{"compound": "Sr₂NF", "space_group": "Fd-3m", "method": "SevenNet-l3i5 (machine-learned potential)", "longitudinal sound velocity vl (polycrystalline) [km/s]": 4.632, "transverse acoustic velocity vT in polycrystalline form [km/s]": 2.694, "θD from elastic constants [K]": 331.6}
{"compound": "Zr₃S₂Se₄", "space_group": "P3m1", "system": "phosphorus substitutional on sulfur (site 2 of 2), x_P = 25%", "method": "LDA", "remark": "doubtful", "total spin moment ms of the cell [μ_B]": 0.100, "highest spin moment of any atom [μ_B]": 0.020}
{"compound": "CdCaBaAs₂", "space_group": "Cmc2₁", "system": "(100) facet, 6.6 Å slab", "method": "HSE", "electron affinity (EA) [eV]": 3.04}
{"compound": "Ag₂Pd₅Sc", "space_group": "I4/mmm", "system": "(100) facet, 8.0 Å slab", "method": "r²SCAN+D3(BJ)", "electron work function [eV]": 4.49}
{"compound": "YB6", "space_group": "Pm-3m", "method": "GGA-PBEsol", "lattice constant a [Å]": 4.076, "experiment": "a = 4.08 Å (CaB6 type)"}
{"compound": "W6Se3S", "space_group": "Amm2", "method": "rVV10", "formation energy per atom [eV/atom]": 0.14}
{"compound": "Hf2Ni9Al", "space_group": "P4/mmm", "system": "neutral Ni vacancy (site 4 of 4), 48-atom cell, from the pure elements", "method": "r²SCAN-L", "remark": "doubtful: it includes the strain energy of another functional's geometry", "formation enthalpy [eV]": 1.56}
{"compound": "Rh2AgZn3", "space_group": "P4/mmm", "system": "neutral Ag-on-Rh antisite, 24-atom cell", "method": "r²SCAN", "electronic density of states near the Fermi level (within about 0.4 eV) [states/eV per atom]": 0.266}
{"compound": "Ti3NbGe8", "space_group": "C222", "system": "neutral Ge vacancy (next to 5 Ge, 1 Nb and 4 Ti), 24-atom cell, from the pure elements", "method": "HSE", "remark": "doubtful: it includes the strain energy of another functional's geometry", "formation enthalpy [eV]": 1.75}
{"compound": "Cr₂₁V₂Nb", "space_group": "C2/m", "method": "MACE-MPA-0 (machine-learned potential)", "formation energy per atom [eV/atom]": 0.02}
{"compound": "Os₃RuP₂O₁₀", "space_group": "C2/m", "method": "N12", "remark": "doubtful: it includes the strain energy of another functional's geometry", "formation energy per atom [eV/atom]": -0.98}
{"compound": "ReMo₂TaSe₈", "space_group": "Pmm2", "method": "rVV10", "volume per atom [Å³/atom]": 21.4}